1. cubic Ba2ZrTiO6 [Fm-3m]: MACE-MPA-0 (machine-learned potential) (remark: doubtful: the cell and its end members may not have kept one structure) energy of mixing from BaZrO3 and BaTiO3 in the Pm-3m structure -2.160 meV/atom